Crystal & Symmetry & Case & Method & Result \\
\hline
Nb2Ni3RhAl6 & I4mm & at a pressure of 5 GPa & r²SCAN & density of states within about 0.4 eV of the Fermi level 0.442 states/eV per atom \\
WVMo2S8 & P-6m2 & at the lattice parameters of WHfMo2S8 & rVV10 & density of states within about 0.4 eV of the Fermi level 0.149 states/eV per atom; spin polarisation near the Fermi level -38.78 %; largest spin moment on one atom 0.817 μB \\
Co2Al2PbSi & Imma & - & r²SCAN & density of states within about 0.4 eV of the Fermi level 0.318 states/eV per atom; spin polarisation near the Fermi level 15.70 %; largest spin moment on one atom 0.703 μB \\
SbN2Se2 & C2/m & - & SCAN+rVV10 & density of states within about 0.4 eV of the Fermi level 0.318 states/eV per atom \\